crystal & symmetry & system & method & remark & result \\
\hline
Si(OEt)4 adsorbed on 4H-SiC(0001), with one OH on each top Si atom & - & undissociated, 0.56 molecules/nm² & RPBE-D3//r2SCAN+rVV10 & not checked against measurements; an idealized termination & adsorption energy, defined as E(adsorbate/surface) − E(surface) − E(free adsorbate) -0.79 eV \\
OH-terminated amorphous InGaZnO$_4$ (restructured, HCl uptake of 1.7 molecules nm⁻²) & - & removal of one surface atom as ZnCl2(g), 1.16 nm² slab cell & r2SCAN+rVV10 & not checked against measurements; a rebuilt layer, which a real surface needn't reach; an upper bound; one patch of a glass that a learned potential made & ΔE$_{rem}$ (minimum over sites found, any ligands supplied by the surface) 4.28 eV \\
fluorinated monoclinic ZrO2(001), with 7.5 bridging F per nm², after adsorbing 1.9 HF per nm² & - & 1.07 nm² cell & r2SCAN+rVV10 & from a provisional projection & ICOHP(H-O), mean for added H bonded to 1 O -9.30 eV; ⟨ICOBI⟩(H–O), added H, CN_O = 1 0.74 \\
anatase polymorph of TiO$_2$ with 1 Al and 1 V incorporated substitutionally at Ti sites for every 8 formula units & - & lowest-energy configuration found, zero stress, space group P2 & DFT (PBEsol) & not checked against measurements & computed E$_{gap}$ 1.74 eV \\
hydroxylated (101) surface of α-cristobalite SiO$_2$, 4.9 OH nm⁻², all single silanols & - & reaction O-H* + B2H6 → O-B2H5* + H2 (first ligand exchange), in-plane supercell area 1.63 nm² & transition-state theory on HSE06-D3(BJ)//r2SCAN+rVV10 & r2SCAN+rVV10 missed its lab check on barriers; a lower path may exist; other bonds change too & common logarithm of the barrier-crossing frequency per free site, in s⁻¹, from the gas at 1 Torr and 100 °C -7.3; common logarithm of the barrier-crossing frequency per free site, in s⁻¹, from the gas at 1 Torr and 200 °C -5.4; common logarithm of the barrier-crossing frequency per free site, in s⁻¹, from the gas at 1 Torr and 300 °C -4.1; common logarithm of the barrier-crossing frequency per free site, in s⁻¹, from the gas at 1 Torr and 400 °C -3.1; log₁₀ of the first-order rate constant for reaction from the adsorbed state, in s⁻¹, at 100 °C -1.0; log₁₀ of the first-order rate constant for reaction from the adsorbed state, in s⁻¹, at 200 °C 1.6 \\
the aqueous conversion of [Cu(CO3)(H2O)2]⁻ (T-shaped, singlet, ligand bound by 1 O) to [Cu(HCO3)(OH)]⁻ (linear, singlet, ligand bound by 1 O, protonated at O) & - & balanced by liquid water; ligand, in any protonation state: carbonate & r2SCAN-D4/SMD//B3LYP-D4 with no outer waters & not checked against measurements & ΔG⦵ at 25 °C -18.8 kJ mol⁻¹ \\
Nb$_2$O$_5$ with an amorphous structure & - & one Ar atom, min.-energy site, 1 cell, d(center–nearest atom) = 2.61 Å in pristine glass, min. contact d(Ar···O) = 2.77 Å & r2SCAN on r2SCAN+rVV10 geometries & not checked against measurements; a learned potential made the glass & energy of solution from the gas phase (negative if energetically favourable) 0.52 eV \\
gaseous SbCl3(C2H4) & - & - & PBE0-D3(BJ) & - & molecular dipole moment 3.34 D; orbital energy of the HOMO -8.14 eV; computed HOMO–LUMO gap 6.25 eV; zero point energy 146.4 kJ mol⁻¹; standard molar entropy at 298 K 444 J/(mol K); harmonic wavenumber of the strongest infrared band 352 cm^-1 \\
Be-substituted rocksalt MgO (4 Be_Mg per 16-f.u. cell) & - & (111) thin film with -1% in-plane biaxial strain, single quasirandom configuration, P1 space group & HSE06 on r2SCAN+rVV10 geometries & not checked against measurements; for one orientation of the dopants & computed E$_{gap}$ 6.58 eV \\
Hf(NEt2)4 adsorbed on Si0.5Ge0.5(100)-(2×1), with one H on each dimer atom & - & undissociated, 0.41 molecules/nm² & rev-vdW-DF2//r2SCAN+rVV10 & not checked against measurements; one random arrangement of the alloy & adsorption energy, defined as E(adsorbate/surface) − E(surface) − E(free adsorbate) -0.73 eV \\
aqueous [In(NO$_3$)$_3$(H$_2$O)$_3$] complex & - & octahedral, singlet, ligand bound by 3 O; ligand, in any protonation state: nitrate & ωB97M-V/SMD//B3LYP-D4 with no outer waters & - & IAO partial charge of In 1.62 e; IAO fragment charge averaged over the NO$_3$ ligands -0.71 e; average intrinsic atomic orbital (IAO) charge per coordinated water molecule 0.16 e; highest IAO charge on any H atom 0.448 e \\
amorphous MoO$_3$ surface (4.1 OH nm⁻²) representing the native oxide on Mo relative to the amorphous SiO$_2$ surface (4.1 OH nm⁻²) & - & initial uptake of MoO2Br2 with no inhibitor, precursor supplied at 10 Pa & transition-state theory on rev-vdW-DF2//r2SCAN+rVV10 (no better than guessing on published processes) & this method missed its lab check on sticking probabilities; first steps on ideal surfaces, not a film's selectivity; one patch of a glass that a learned potential made; the limits are for a further step that takes 1 s or no time; the slab has a lower form; this approach missed its lab check on selectivity; uptake on oxidised Mo is rough & lower limit of log10 of the uptake rate on oxidized Mo over that on SiO$_2$ at 250 °C -4.0; lower limit of log10 of the uptake rate on oxidized Mo over that on SiO$_2$ at 400 °C -3.1; lower limit of log10 of the uptake rate on oxidized Mo over that on SiO$_2$ at 550 °C -2.4; log10 of the oxidized-Mo/SiO$_2$ uptake rate ratio, upper limit, at 250 °C 3.5; log10 of the oxidized-Mo/SiO$_2$ uptake rate ratio, upper limit, at 400 °C 2.8; log10 of the oxidized-Mo/SiO$_2$ uptake rate ratio, upper limit, at 550 °C 2.3 \\
amorphous In-Ga-Zn oxide (In:Ga:Zn = 3:1:2) & - & O atom (bonded to 3 In and 1 Zn; 3.20 Å from the defect) at an O vacancy (charge +2; the missing O was bonded to 1 In and 2 Zn; nearest metals Zn at 2.2 Å, In at 2.6 Å, Zn at 2.9 Å, Zn at 3.2 Å and In at 3.2 Å) & r2SCAN meta-GGA & not checked against measurements; a learned potential made the glass; without the cell's charged background, about 0.2 eV higher per unit of positive charge; with the core hole its sign may differ & initial-state O 1s core-level binding energy shift relative to the O average in the defect-free film 0.14 eV; initial-state chemical shift of the O 1s XPS binding energy from the same atom's defect-free value 0.18 eV \\
Pt(111) with 0.9 F per nm² on its terrace & - & etch step *PtF + *F → PtF2(g) (the Pt is an adatom, and takes F from the terrace), 1.07 nm² cell & rev-vdW-DF2//r2SCAN+rVV10 & not checked against measurements; its electronic state is in doubt; the open-shell product is less sure & reaction energy to the separated products 2.66 eV; energy to desorb the gaseous product from its lowest-energy adsorbed form found 2.65 eV \\
bare Ru(0001) & - & surface Ru atom (bonded to 9 Ru, and to Zr of the adsorbate; 0.1 Å below the adsorbate-free surface's top heavy atom) beside intact adsorbed ZrCl4, coverage 0.99 per nm² & r2SCAN ΔSCF on r2SCAN+rVV10 geometries & its lab check passed, but had no case like this & binding energy of the Ru 3d5/2 photoemission line (zero at the Fermi level, calibrated using one measured line) 279.51 eV; Ru 3d5/2 relative binding energy (substrate line set to zero) -0.49 eV; initial-state contribution to the Ru 3d5/2 core-level shift relative to the substrate peak -0.67 eV; relaxation contribution to the Ru 3d5/2 chemical shift with respect to the substrate peak 0.18 eV \\
gas-phase reaction TiI4 + NH3 → TiI3(NH2) + HI & - & - & r2SCAN-D4//PBE0-D3(BJ) & not checked against measurements & ΔH$_{rxn}$ at 298 K 59.3 kJ mol⁻¹ \\
intermetallic Ni$_2$In$_3$ & P-3m1 & r²SCAN geometry & DFT (PBEsol) & - & Sharvin conductance per unit area through the (0001) plane 0.440 ×10¹⁵ S/m²; Sharvin conductance per unit area through the (10-10) plane 0.564 ×10¹⁵ S/m²; Sharvin conductance per unit area through the (11-20) plane 0.551 ×10¹⁵ S/m²; Sharvin conductance per unit area through the (10-11) plane 0.538 ×10¹⁵ S/m² \\
bare monoclinic HfO2(001) & - & surface Hf atom (bonded to 5 O, and to O of the adsorbate; 0.7 Å below the adsorbate-free surface's top heavy atom) beside reacted MoO2Cl2 (split into ClMoO2 (on Hf and O) and Cl (on Hf)), coverage 0.95 per nm² & r2SCAN ΔSCF on r2SCAN+rVV10 geometries & its lab check passed, but had no case like this; the surface is metastable, as it has a lower form; its calibration, in a metal, may not carry over; other products may be lower; less sure for a transition metal in a compound & Hf 4f7/2 XPS binding energy referred to the vacuum level of the surface before adsorption and calibrated to a single measured peak 21.99 eV \\
amorphous multicomponent oxide with In, Ga and Zn cations in a mole ratio of 2:2:1 & - & O atom (bonded to 2 Ga and 1 Zn at 1.80 to 2.01 Å), defect-free quenched configuration #4 & LAK on r2SCAN geometries & such values missed their lab check; a learned potential made the glass; the sign means little, as η is near 1 & electric quadrupole coupling constant C_Q of the O-17 nucleus -3.37 MHz \\
added Mg atom in a-SiN:H (H content 20 at.%) & - & q = +2 e, Fermi level in mid-gap, arithmetic mean over the global-minimum sites of the cells & DD-PBE0 on r2SCAN geometries & not checked against measurements; the glass is a bond-switching model; the guest binds to a flaw of the glass in some cells & insertion energy relative to an isolated Mg atom -1.61 eV \\
gaseous HfMe2 & - & name: dimethylhafnium & binary-encounter-Bethe (BEB) theory on Hartree-Fock orbitals with an ωB97M-V threshold & not checked against measurements; Hartree-Fock's electronic state may differ from DFT's; the spin-orbit correction may lower a closed shell slightly too much & Maxwellian-averaged ionization rate coefficient at an electron temperature of 2 eV 1.8e-15 m³/s; Maxwellian-averaged ionization rate coefficient at an electron temperature of 3 eV 7.9e-15 m³/s; Maxwellian-averaged ionization rate coefficient at an electron temperature of 5 eV 3.2e-14 m³/s; Maxwellian-averaged ionization rate coefficient at an electron temperature of 10 eV 1.2e-13 m³/s \\
gaseous NbI & - & - & PBE0-D3(BJ) & - & interatomic distance between the central niobium atom and the iodine atom of the ligand 2.643 Å; IAO charge on the central Nb 0.34 e; QTAIM atomic charge q(Nb) at the central atom 0.55 e \\
bilayer of α-In2Se3-type Ga2Se3 (fourfold side down) on α-In2Se3-type Ga2Se3 (fourfold side up) sliding from AcBbA BcCaB to AcBbA CaAbC stacking & - & stacking written from the bottom layer up, anion sites capitalized & optB86b-vdW & not checked against measurements; sensitive to the choice of valence shells; a change to the β form may be easier than sliding & potential energy barrier for sliding one layer over the other 15.90 meV per unit cell; barrier height per unit area along the sliding path 1.272 meV/Å^2 \\
dissociation of SiCl$_3$N(C(CH$_3$)(NCH(CH$_3$)$_2$))(CH(CH$_3$)$_2$)* into SiCl$_2$N(C(CH$_3$)(NCH(CH$_3$)$_2$))(CH(CH$_3$)$_2$)* and Cl* on Co/Si-terminated CoSi(100) & - & - & optB88-vdW//rev-vdW-DF2 & not checked against measurements; a lower, chelated state may have been missed & Δ$_r$E for separately adsorbed species -1.73 eV \\